[rev-vdW-DF2//r2SCAN+rVV10] Cl/NH-terminated β-Si₃N₄(0001) (6.0 Cl/nm², 6.0 NH/nm²), etch step (*N)2(*NH)SiCl + HCl(g) + H2O(g) → (*N)(*NH)SiCl2 + *NH + H2O(g) (HCl breaking the Si-N back bond (to *N), with H2O as the proton's relay), 1.50 nm² surface cell (remark: not checked against measurements): ΔE_ads of the co-adsorbed reactant pair (negative if favorable) = -0.57 eV, energy of reaction for the most favourable site examined, with reactants and products at infinite separation = 0.93 eV
[rev-vdW-DF2//r2SCAN+rVV10] amorphous SiO₂ surface bearing 4.1 OH per square nanometer, etch step (*O)2SiF2 + HF(g) + iPrOH(g) → (*O)SiF3 + *OH + CH3(CH(CH3)(OH))(g) (HF breaking the Si-O back bond, with iPrOH as the proton's relay; once the site has reacted with 1 HF), reacting Si: initial d(Si-F) = 1.57, 1.58 Å, d(Si-O) = 1.60, 1.61 Å, 1.61 Å bond broken, 1.45 nm² supercell (remark: not checked against measurements; one patch of a glass that a learned potential made; one site of one small amorphous model; the surface is metastable, as it has a lower form): ΔE_ads of the co-adsorbed reactant pair (negative if favorable) = -1.65 eV
[HSE06-D3(BJ)//r2SCAN+rVV10] H-covered Ge(110) with one adatom bound to each topmost Ge, etch step (*Ge)(*GeH)2GeH + HF(g) + H2O(g) → (*GeH)2GeHF + *GeH + H2O(g) (HF breaking the Ge-Ge back bond, with H2O as the proton's relay), 1.36 nm² surface cell (remark: not checked against measurements): ΔE_ads of the co-adsorbed reactant pair (negative if favorable) = -0.65 eV, energy of the separated products relative to the separated reactants = 0.39 eV, final-state energy relative to the separated reactants (products still adsorbed) = 0.33 eV, energy required to desorb the volatile reaction product = 0.06 eV